Calculated properties

NiCuZn3Sb3 (space group P3m1, trigonal) by r2SCAN → density 7.05 g/cm³, energy above competing phases 48 meV/atom, cohesive energy 2.68 eV/atom, states at Fermi level 0.37 per eV per atom
AlF3 (space group Pm-3m) by PBE → density 2.89 g/cm³, energy above competing phases 2 meV/atom, cohesive energy 5.25 eV/atom; vs observed: AlF3 (R-3c): density = 3.07 g/cm³ (288 to 298 K), cohesive energy = 2067.5 kJ/mol (298.15 K, enthalpy of atomisation at 298 K)
HfTiNi2 (space group Amm2, orthorhombic) by r2SCAN → density 9.62 g/cm³, energy above competing phases 29 meV/atom, cohesive energy 5.51 eV/atom, states at Fermi level 0.58 per eV per atom
Ca2FeClF6 (space group P4/mmm, tetragonal) by r2SCAN+U → density 2.43 g/cm³, energy above competing phases 193 meV/atom
Cs2AgF4 (space group Cmce) by r2SCAN → density 5.02 g/cm³, energy above competing phases -8 meV/atom, cohesive energy 3.43 eV/atom
MgAu4Sn5 (space group C2/m, monoclinic) by r2SCAN → density 9.92 g/cm³, energy above competing phases 20 meV/atom, cohesive energy 3.37 eV/atom, states at Fermi level 0.31 per eV per atom
Yb3Ga4Al5 (space group P4/mmm) by r2SCAN → density 7.02 g/cm³, cohesive energy 3.38 eV/atom, states at Fermi level 0.397 per eV per atom
CuBe2BS4 (space group I-4, tetragonal) by PBE → density 3.17 g/cm³, energy above competing phases 38 meV/atom, cohesive energy 4.36 eV/atom
Mn3C4Sb (space group C2/m) by r2SCAN+rVV10 → density 4.68 g/cm³, energy above competing phases 265 meV/atom, cohesive energy 5.34 eV/atom, states at Fermi level 0.36 per eV per atom
BeHF (space group P-4, tetragonal) by r2SCAN → density 1.58 g/cm³, energy above competing phases 43 meV/atom, cohesive energy 4.09 eV/atom
Gd2RhPt (space group Fm-3m) by r2SCAN → density 12.08 g/cm³, energy above competing phases 51 meV/atom, cohesive energy 5.77 eV/atom, states at Fermi level 0.46 per eV per atom
Bi2CdS4 (space group C2/m, monoclinic) by r2SCAN+rVV10 → density 6.41 g/cm³, energy above competing phases -2 meV/atom, cohesive energy 3.23 eV/atom
Sc2Bi (space group P6_3/mmc, hexagonal), nonmagnetic calculation by r2SCAN → density 7.01 g/cm³, cohesive energy 3.90 eV/atom, states at Fermi level 1.341 per eV per atom
LuPS (space group P4/nmm, tetragonal) by r2SCAN → density 7.22 g/cm³, energy above competing phases 32 meV/atom, cohesive energy 5.22 eV/atom, states at Fermi level 0.08 per eV per atom
NaLaCu2P2 (space group P6_3/mmc, hexagonal) by r2SCAN → density 5.08 g/cm³, energy above competing phases 14 meV/atom, cohesive energy 4.08 eV/atom, states at Fermi level 0.14 per eV per atom
Hf3Ni3Zn3H2 (space group P-62m) by r2SCAN → density 10.83 g/cm³, cohesive energy 4.26 eV/atom, states at Fermi level 0.66 per eV per atom